Simulation summary

* alpha-quartz GeO2, Y dopant on a Ge site neighboring an Y dopant on a Ge site: HSE06 (remark: Y_Ge–Y_Ge(-2) is lower with its parts further apart; Y_Ge–Y_Ge(-2) may not be converged; shallow levels aren't counted) lowest stable charge state -2 e
* Fm-3m CoSi2(110) on Cmc21 Bi2SiO5(100): r²SCAN+rVV10 with HSE06 band edges (remark: this method failed a lab check: a barrier's change between two metals on one substrate) Schottky barrier height for electrons 1.09 eV
* HfCe2K2S6 (C2/m): HSE06 calculated band gap 2.8 eV
* Ni9IrPt2 (P4/mmm), 193Ir Mössbauer spectrum: r2SCAN Mössbauer quadrupole splitting of iridium -0.17 mm/s, EFG tensor eigenvalue V_zz for Ir -1.10 ×10²¹ V/m², Ir quadrupolar asymmetry parameter η_Q 0.00
* CdSnAs2(100) (I-42d) covered by AlInAs2(001) (P-4m2) [zincblende (100)], fit 4: r²SCAN+rVV10 (remark: not checked against measurements) valence-band edge of AlInAs2 above that of CdSnAs2 -0.20 eV
* Ir2Sc3 (P-3m1), 193Ir Mössbauer parameters: r2SCAN Mössbauer quadrupole splitting of iridium -1.48 mm/s, EFG tensor eigenvalue V_zz for Ir -9.58 ×10²¹ V/m², Ir quadrupolar asymmetry parameter η_Q 0.00
* Ba3Li4Sb4 (Immm), CB electrons: r²SCAN + SOC (remark: The undoped crystal's own electrons and holes change the coefficient by 10 μV/K or more up to 10²⁰ per cm³ at 300 K, up to 10²⁰ at 600 K and up to 10²⁰ at 900 K, and the second set's often at heavier doping and lower temperature too. Those values, of which some even have their sign reversed, hang on the overlap, and on giving electrons and holes the same relaxation time. r2SCAN can close a real gap. HSE06 gives these bands a gap of 0.02 eV) S (300 K, doping 1e+19 cm⁻³) -1 μV/K
* HgCsAsSe3 (P2_1/c): r²SCAN+rVV10 EFG tensor eigenvalue V_zz for Hg 45.5 ×10²¹ V/m², Hg quadrupolar asymmetry parameter η_Q 0.08
* SnSrTeO6 (P312), Al dopant on a Sn site, in the growth limit that most favours this defect: r²SCAN with HSE06 band edges (remark: further charges may be stable) formation energy in the 0 charge state with the Fermi level at the valence band maximum 1.38 eV
* GeAt4O12 (P-1), Al dopant on a Ge site, at the chemical potentials of the host's decomposition phases: r²SCAN with HSE06 band edges formation energy ΔE_f with the Fermi level at the center of the bandgap 0.04 eV
* Sn2IrNi (Pnnm): r2SCAN magnitude of e²qQ/h at the Ir site 458 MHz, highest NQR transition frequency for Ir 243 MHz
* MgSb4Te7 (P-3m1), holes: r²SCAN + SOC (remark: The undoped crystal's own electrons and holes change the coefficient by 10 μV/K or more up to 10¹⁸ per cm³ at 300 K, up to 10¹⁹ at 600 K and up to 10²⁰ at 900 K, and the second set's often at heavier doping and lower temperature too. Those values, of which some even have their sign reversed, hang on the gap, and on giving electrons and holes the same relaxation time. r2SCAN can close a real gap. HSE06 gives these bands a gap of 0.12 eV) S (600 K, doping 1e+18 cm⁻³) -1 μV/K, S (600 K, doping 1e+19 cm⁻³) 117 μV/K, S (600 K, doping 1e+21 cm⁻³) 58 μV/K
* Cs4AuHCl2 (P2/m), 197Au Mössbauer spectrum: r²SCAN+rVV10 Mössbauer quadrupole splitting of gold 0.11 mm/s, EFG tensor eigenvalue V_zz for Au 1.01 ×10²¹ V/m², Au quadrupolar asymmetry parameter η_Q 0.02
* Bi2O2Te(112) (I4/mmm) covered by AlInN2(110) (Pmc2_1) [wurtzite (10-10)]: r²SCAN+rVV10 with HSE06 band edges conduction-band edge of AlInN2 above that of Bi2O2Te 1.05 eV
* Si2CN4 (Aea2): r2SCAN (remark: signs depend on the cell's orientation) nonlinear optical coefficient d31 0.55 pm/V, nonlinear optical coefficient d33 -0.41 pm/V
* BaLaMg2 (P4/mmm): r2SCAN EFG tensor eigenvalue V_zz for La 6.96 ×10²¹ V/m², La quadrupolar asymmetry parameter η_Q 0.00
* SiO2(10-10) (P3_221)/ZrO2(110) (Fm-3m) interface: r²SCAN+rVV10 work per unit area to separate the interface into two free surfaces 2.58 J/m²
* AlPtZr2 (Amm2): r2SCAN EFG tensor eigenvalue V_zz for Pt 32.5 ×10²¹ V/m², Pt quadrupolar asymmetry parameter η_Q 0.09
* ordered Mg0.5Hg0.5Se (P3m1): r²SCAN+rVV10 magnitude of e²qQ/h at the Hg site 12.6 MHz, highest NQR transition frequency for Hg 6.32 MHz
* Ni8Pt2Si (C2/m): r²SCAN + SOC magnetocrystalline anisotropy energy per unit volume 2.37 MJ/m³, anisotropy energy E_ani 0.23 meV per magnetic atom, magnetic anisotropy field H_K 14 T, magnetic hardness parameter κ 3.95, BH_max limit 38 kJ/m³
* Al5Ir2Y (Immm), 193Ir Mössbauer parameters: r2SCAN Mössbauer quadrupole splitting of iridium 1.21 mm/s, EFG tensor eigenvalue V_zz for Ir 7.10 ×10²¹ V/m², Ir quadrupolar asymmetry parameter η_Q 0.82
* CoScSb (F-43m): r²SCAN + SOC magnetocrystalline anisotropy energy per unit volume -0.45 MJ/m³, anisotropy energy E_ani -0.16 meV per magnetic atom
* In3AgPt2Y3 (P-62m): r2SCAN EFG tensor eigenvalue V_zz for Pt 41.0 ×10²¹ V/m², Pt quadrupolar asymmetry parameter η_Q 0.00
* Cd5OS4 (I-4m2): HSE06 + SOC Seebeck tensor component S_aa at 900 K without doping -679 μV/K, S_c (undoped, 900 K) -924 μV/K